Cu2As2ClF9 in P1, distant pair by r2SCANh (remark: not the ground state; doubtful) → calculated largest energy gap near the Fermi level 2.914 eV
PdAu2Zn6 in C2/m, (100) slab, 12.5 Å thick by LDA → D(E) averaged from about 0.2 eV below to about 0.2 eV above EF 0.327 states/eV per atom
Sr8ZnBi5 in I-4 by r2SCAN+SOC → D(E) averaged from about 0.4 eV below to about 0.4 eV above EF 0.408 states/eV per atom
TeP2O6F2 in P-3 by r2SCAN+D3(BJ) (remark: doubtful: two programs disagree under rev-vdW-DF2) → reciprocal of the direction-averaged inverse hole effective mass 2.870 m₀
zinc-blende InP in F-43m, Bi substituting for In, 1 in 16 by BLYP (remark: doubtful: it includes the strain energy of another functional's geometry) → energy of substitution 1.55 eV
K2SrZn2Se4 in C2/m by HSE06 → ΔEf -1.33 eV atom⁻¹
MoFe2Pt3 in P4/mmm by r²SCAN (remark: without LO-TO splitting) → highest Γ-point phonon frequency 252 1/cm
Ta4FePt in P4/mcc by SCAN+rVV10 → D(E) averaged from about 0.4 eV below to about 0.4 eV above EF 0.860 states/eV per atom